Formula; Symmetry; System; Theory; Remark; Result; experiment
U2O3Cl4; P2/m; -; r2SCAN+rVV10; -; "largest site-resolved magnetic moment 0.89 Bohr magnetons; J_s 0.00 T; energy gain of the FM state over the most stable alternative spin configuration -12 meV per magnetic atom"; -
triclinic Fe2K3O7P; P1; -; GGA-PBE; -; "density 2.74 g/cm³; ΔE vs. competing phases -22 meV/atom; E_coh 4.76 eV atom⁻¹"; -
Zr2FeCo3; R-3m; -; GGA-PBE; -; "density 8.23 g/cm³; ΔE vs. competing phases -5 meV/atom; E_coh 5.72 eV atom⁻¹; density of states at the Fermi level 1.04 per eV per atom"; -
rhombohedral FeK4O12Te3; R3m; -; r²SCAN; -; "density 4.90 g/cm³; ΔE vs. competing phases 32 meV/atom; E_coh 3.91 eV atom⁻¹"; -
orthorhombic CsCdBr3 (cesium cadmium bromide); Cmcm; -; HSEsol; -; magnetic moment 0.0 Bohr magnetons per atom; -
orthorhombic CsFeF3 (cesium iron fluoride); Imm2; -; GGA-PBE; -; magnetic moment 0.8 Bohr magnetons per atom; CsFeF3 (6H hexagonal perovskite, P63/mmc): saturation moment per atom = 0.262 μB (4.2 K)
monoclinic B2CuMnO8; C2; -; GGA-PBE; -; "density 2.23 g/cm³; ΔE vs. competing phases 74 meV/atom; E_coh 5.18 eV atom⁻¹"; -
trigonal CrRuCl6 (chromium ruthenium chloride); P-31m; -; r2SCAN+U; -; formation energy -1.0 eV atom⁻¹; -
CoRuBr6; C2; -; r2SCAN+U+rVV10; the magnetic order is undecided; magnetic moment 0.0 Bohr magnetons per atom; -
monoclinic CrN6P2Ti; C2/c; -; r²SCAN; -; "largest site-resolved magnetic moment 1.71 Bohr magnetons; J_s 0.00 T; energy gain of the FM state over the most stable alternative spin configuration -17 meV per magnetic atom"; -
rhombohedral La-Cd-Al compound La3Cd2Al7; R-3m; -; r²SCAN; -; magnetic moment 0.0 Bohr magnetons per atom; -
cubic Cs2S (cesium sulfide); Fm-3m; -; r2SCAN+rVV10; -; magnetic moment 0.0 Bohr magnetons per atom; -
Ca2MnAlO5; Ima2; -; GGA-PBE; -; calculated band gap E_g 0.4 eV; -
rhombohedral C2CuKO6; R-3; -; r²SCAN; -; mean atomic volume 12 Å³/atom; -
Rb2ZnSnTe4; Fddd; -; r2SCAN+rVV10; -; mean atomic volume 40 Å³/atom; -
monoclinic FeRuBr6 (iron ruthenium bromide); C2/m; -; PBE+U; the magnetic order is undecided; magnetic moment 0.0 Bohr magnetons per atom; -
CsTlSe; C2/m; -; r2SCAN+rVV10; -; formation energy -0.9 eV atom⁻¹; -
rhombohedral Br3CoTe6; R-3c; -; GGA-PBE; -; magnetic moment 0.0 Bohr magnetons per atom; -
triclinic Co2(SO4)2(OH)·H2O; P1; -; r2SCAN+U; the magnetic order is undecided; "largest site-resolved magnetic moment 2.93 Bohr magnetons; J_s 0.07 T; energy gain of the FM state over the most stable alternative spin configuration 0.0 meV per magnetic atom"; -
InSiSe3; R-3; -; evGW0; -; calculated band gap E_g 2.0 eV; -
Pt2Te3; Immm; no spin; optB86b-vdW; -; "density 10.28 g/cm³; density of states at the Fermi level 0.599 per eV per atom"; -
monoclinic RbIn3S5 (rubidium indium sulfide); P2/m; -; r2SCAN+rVV10; -; mean atomic volume 25 Å³/atom; -
monoclinic LaMgO6ReSr; P21; -; r²SCAN; -; "density 7.13 g/cm³; ΔE vs. competing phases 33 meV/atom; E_coh 6.05 eV atom⁻¹; density of states at the Fermi level 0.05 per eV per atom"; -
triclinic As2F12S4; P-1; -; r2SCAN+D4; -; magnetic moment 0.0 Bohr magnetons per atom; -
cubic Sr-Ni compound SrNi2; Fd-3m; -; r²SCAN; -; "density 6.85 g/cm³; ΔE vs. competing phases 136 meV/atom; E_coh 3.60 eV atom⁻¹; density of states at the Fermi level 0.83 per eV per atom"; -
LuPt2Si2; Cmme; -; r²SCAN; -; formation energy -1.1 eV atom⁻¹; -
monoclinic Cs3As11 (cesium arsenide); C2; -; r2SCAN+rVV10; -; magnetic moment 0.0 Bohr magnetons per atom; -
cubic Ti-Ta-Os compound TiTaOs2; Fm-3m; -; GGA-PBE; -; "density 16.29 g/cm³; ΔE vs. competing phases 2 meV/atom; E_coh 8.04 eV atom⁻¹; density of states at the Fermi level 0.81 per eV per atom"; -
cubic Li-Ti-Ni-Al compound LiTiNiAl; F-43m; -; r²SCAN; -; "density 4.55 g/cm³; ΔE vs. competing phases -46 meV/atom; E_coh 4.11 eV atom⁻¹"; -
orthorhombic BBe2SiV2; Cmcm; -; r²SCAN; -; "rigidity modulus 177 GPa; Young's modulus 415 GPa"; -
monoclinic CuCdO2 (copper cadmium oxide); C2; -; r²SCAN; -; calculated band gap E_g 0.8 eV; -
tetragonal ClEu2H2I; P4mm; -; r²SCAN; -; formation energy -1.5 eV atom⁻¹; -